DFT results

Pd3Ni4 (R3m), (11-20) surface, 5.2 Å film / DFT (r2SCAN) / work function: 4.53 eV
In2 Sn2 Sr3 (Immm, no. 71), (100) surface plane, 11.4 Å film / hybrid DFT (HSE06) / work function: 3.75 eV
Ag1 Mn1 Se2 (P-3m1, no. 164), (11-20) surface plane, 7.5 Å film / HSE12 (remark: doubtful: this k-mesh is coarse for a metal) / work function: 5.62 eV
Pt3 Rh5 (P4/mmm, no. 123), (110) surface plane, 7.7 Å film / DFT (PBEsol) / work function: 5.43 eV
C4 V1 W1 Zr2, (11-20) slab, about 8 Å thick / optB88-vdW / work function: 3.88 eV
B19 WIr (Pmma), (110) surface, 10.5 Å film / DFT (r2SCAN) / work function: 4.59 eV
Al6 Co2 Ni3 Pt1 (P2/m, no. 10), (100) surface plane, 6.1 Å film / AM05 / work function: 4.67 eV
Mg5 O6 V1 (C2/m, no. 12), (010) surface plane, 4.5 Å film / LDA+U+SOC (remark: doubtful) / work function: 3.13 eV
Co2 Cu1 Sn4 (R-3m, no. 166), (10-11) surface plane, 7.0 Å film / hybrid DFT (HSE06) / work function: 4.35 eV
Ge1 V5 (Cmmm, no. 65), (100) surface plane, 8.2 Å film / SG4 / work function: 4.74 eV
Ba2 Ni1 Zn1 (R3m, no. 160), (11-20) surface plane, 4.3 Å film / DFT (r2SCAN) / work function: 2.37 eV
PdAu3In3Sn3 (P3m1), (11-20) surface, 8.9 Å film / hybrid DFT (HSE06) / work function: 4.33 eV
α-titanium, (10-11) surface plane, 19.8 Å film / HISS / work function: 3.66 eV; vs observed: Ti (P63/mmc): work function 4.2 eV (photoelectric emission)
SnMoSe4 (Cm), sheet, 1 layer / DFT (r2SCAN) / work function: 5.56 eV
Al5 Ir1 Rh4 (P4/mmm, no. 123), (101) surface plane, 11.7 Å film / DFT-LDA / work function: 4.22 eV
Ba2Ca7 (P-31m), (0001) surface, 9.7 Å film / optB88-vdW / work function: 1.64 eV
Al1 Co3 Mn2 (Cmmm, no. 65), (010) surface plane, 11.9 Å film / HISS / work function: 4.17 eV
Au2 Ba1 La1 Sn2 (P-3m1, no. 164), (11-20) surface plane, 7.2 Å film / vdW-DF-C09 / work function: 3.34 eV
LaAg2Zn, (11-20) film, about 11 Å thick (on the ordered crystal's own axes), with Li for the outermost Ag / BEEF-vdW / work function: 3.32 eV
Ga1 Pt2 Y1, (10-10) slab, about 11 Å thick (on the ordered crystal's own axes), with Pd for the outermost Pt / DFT (r2SCAN) / work function: 3.45 eV
Ga2 Sr1 Zn1 (Cmcm, no. 63), (110) surface plane, 8.5 Å film / r2SCAN+D3(BJ) / work function: 2.21 eV
Ag5 Pt7 (P2/m, no. 10), (100) surface plane, 17.8 Å film / r2SCAN+SOC / work function: 5.18 eV
ZrGe (zirconium monogermanide) (Cmcm, no. 63), (010) surface plane, 10.1 Å film / DFT (r2SCAN) / work function: 3.39 eV
IrGeSe (P21), (100) surface, 11.2 Å film / OFR2 (remark: doubtful) / work function: 4.96 eV
RhPdAs (P-62m), (10-10) surface, 22.3 Å film / DFT (PBEsol) / work function: 4.77 eV
LaZr2Sn (Cmcm), (001) surface, 8.8 Å film / HISS / work function: 3.31 eV
InSiS3, neutral In vacancy in a sheet, 30-atom cell / v2-sregTM (remark: doubtful) / work function: 5.56 eV
Au1 V8 (I4/mmm, no. 139), (100) surface plane, 4.4 Å film / HISS / work function: 3.64 eV
Bi1 In3 Se1 (P21/m, no. 11), (100) surface plane, 13.0 Å film / DFT-LDA / work function: 4.73 eV
Cu1 Ga1 V2 (P21/m, no. 11), (010) surface plane, 9.4 Å film / DFT (r2SCAN) / work function: 3.94 eV
Pd1 Se2 Zr6, (10-10) slab, about 13 Å thick (on the ordered crystal's own axes) / DFT (PBEsol) / work function: 3.62 eV
Ba2YS3, (10-10) film, about 14 Å thick (on the ordered crystal's own axes), with Pb for the outermost Ba / DFT (PBEsol) / work function: 3.87 eV